DFT results

According to r²SCAN+rVV10, Ta8Te3 (space group R-3m) has a density of states within about 0.4 eV of the Fermi level of 0.912 states/eV per atom.
At the PBEsol+SOC level, gupeiite (Fe3Si) (spin-paired calculation) shows a density of states within about 0.4 eV of the Fermi level of 2.266 states/eV per atom and an energy relative to the ferromagnetic start of 298.6 meV per Fe atom.
According to DFT (LDA), MnSnSe4 (space group P2/m) (moments aligned in the same direction) has a density of states within about 0.4 eV of the Fermi level of 0.496 states/eV per atom, a spin polarisation near the Fermi level of -22.36 % and a largest spin moment on one atom of 2.421 μB.
At the DFT-HSE06 level, Ti6AlGa2N3 (space group C2/m) shows a density of states within about 0.4 eV of the Fermi level of 0.303 states/eV per atom.
At the OFR2 level, PdSn3 (space group Cmce) shows a density of states within about 0.4 eV of the Fermi level of 0.377 states/eV per atom.
At the LAK level, NiCu10Al3 (space group P3m1) (at 16 GPa) (remark: doubtful) shows a density of states within about 0.4 eV of the Fermi level of 0.350 states/eV per atom.
According to r²SCAN+D3(BJ), NbP6O12 (space group R-3) (+1.2% biaxial strain in the (0001) plane) has a density of states within about 0.4 eV of the Fermi level of 0.282 states/eV per atom, an energy relative to the unstrained cell of 0.057 meV/atom and a mean in-plane stress, positive in tension of 0.443 GPa.
At the DFT-HSE06 level, UVC2 (space group Pnma) (+0.75% [001] uniaxial strain) shows a density of states within about 0.4 eV of the Fermi level of 0.549 states/eV per atom.